Computed values

r²SCAN run on Mn in place of W at the WSi2(110) (tetragonal) / TiN(111) (Ti-terminated) coincidence interface, substituting at the most open W lattice site, areal density one solute per 0.71 nm², 4:9 cell matching, rotation angle 0.2°, TiN in-plane strains of 1.2% and 0.4% (remark: not checked against measurements; an idealized interface, with no sites tried inside the TiN) finished: segregation energy from a substitutional site in bulk WSi2 (negative if bound) = -0.86 eV
r²SCAN run on S on the Si site at the (114)[1-10] symmetric tilt grain boundary in C11b WSi2, replacing silicon 0.7 Å from the grain-boundary plane, one solute atom for every 0.82 nm² (remark: not checked against measurements) finished: segregation energy from a substitutional site in bulk WSi2 (negative if bound) = -0.96 eV
GGA-PBEsol run on S substituting for W at the coincidence interface of tetragonal WSi2(110) with Si-terminated 3C-SiC(111), one solute atom per 0.71 nm², matched at 4:9 surface cells, rotated by 0.2°, SiC strained by -1.7% and -2.5% (remark: not checked against measurements; an idealized interface, with no sites tried inside the SiC; the solute relaxes over 1 Å off that site) finished: segregation energy from a substitutional site in bulk WSi2 (negative if bound) (most stable site) = -3.38 eV